First-principles data

With r2SCAN molecular dynamics, we obtain for the recoil ejection of HfCl2 from the surface of reconstructed clean monoclinic HfO$_{2}$(001) after O → 2 Cl replacement at a density of 5.7 per nm² (3.963 eV recoil of HfCl$_{2}$ as a whole along the outward surface normal, with 1 Hf-O and 2 Hf-Cl bonds to the surface and Hf 1.98 Å below the highest atom, 1.06 nm² cell, 0 K, single trajectory) (remark: may be off, as the trajectory didn't conserve energy well) an angle of its flight from the normal (as the HfCl4 comes clear) of 43 degrees, a kinetic energy of its lateral motion (as the HfCl4 comes clear) of 0.17 eV, a kinetic energy of its rotation and vibration (as the HfCl4 comes clear) of 0.15 eV, a kinetic energy of the slab (as the HfCl4 comes clear) of 0.68 eV and a largest displacement in the slab (as the HfCl4 comes clear) of 0.26 Å.